Calculated properties

Within rVV10, Cu substituting for Ta in TaS2 (space group R-3m) (1 in 8) is found to have a unit-cell parameter a of 3.446 Å, a unit cell dimension c of 35.59 Å, a mean dopant-site bond length (CN = 6) of 2.499 Å and a change in average atomic volume of 0.719 %.
The (101̄0) face of Hf₃Ir₂CuAl₃ intermetallic (space group P6̄2m) (18.6 Å slab) was studied in r2SCAN, where its surface formation energy equals 2.3 J/m².
Y4BS3 (space group Cmmm) was studied in HSE06, where its E_form equals -1.8 eV atom⁻¹.
Mg₃Zn₅O₈ (magnesium zinc oxide) (space group Pm) was studied in r2SCAN, where its unit-cell parameter a equals 5.582 Å, its cell parameter along the b axis equals 3.226 Å and its unit cell dimension c equals 10.68 Å.
Within PET-OMat-S (machine-learned potential), CdZn₂SeTe₂ (space group I4̄m2) is found to have a min. optical phonon freq. at Γ (imag. as negative) of 44.62 cm^-1.
Within HSE06, Sr₂Ir₄GeSb₃ (space group P4̄m2) (remark: doubtful: the average over energy may be far from the value at the Fermi level itself, and can even change the other way) is found to have a mean density of states in a window of roughly ±0.4 eV centred on E_F of 0.383 states/eV per atom.
Ba substituting for Sr in Sr2Rh3Sn (space group R-3m) (1 in 8) was studied in r²SCAN+SOC (remark: doubtful: it includes the strain energy of another functional's geometry), where its substitution energy equals 0.3 eV.
The (110) face of Zr₂Ta₂Rh intermetallic (space group I4/mmm) (9.4 Å slab) was studied in PBEsol, where its mean density of states in a window of roughly ±0.2 eV centred on E_F equals 0.929 states/eV per atom.
Neutral Be on the W site in Be₁₂W intermetallic (space group I4/mmm) (52-atom simulation cell, W-rich chemical potentials) was studied in HSE06 (remark: doubtful: it includes the strain energy of another functional's geometry), where its E_f equals 2.6 eV.
Within PET-OMat-S (machine-learned potential), a Mn-on-Sc substitution in Sc₂CrPt₉ intermetallic (space group P4/mmm) (1 of 4 replaced) is found to have a substitution energy of 2.8 eV.
The (101̄0) face of V₂W intermetallic (space group P3̄m1) (14.7 Å slab) was studied in HSEsol (remark: doubtful: it includes the strain energy of another functional's geometry), where its surface formation energy equals 3.3 J/m².
Within r2SCAN, As substituting for Si (site 3 of 5) in Ti4Nb4Si5Ge3 (space group Pm) (1 in 10) (remark: doubtful: the cells may differ in a second way, such as a distortion that only some of them made, so their differences needn't come from the stated change) is found to have a mean dopant-site bond length (CN = 12) of 2.888 Å.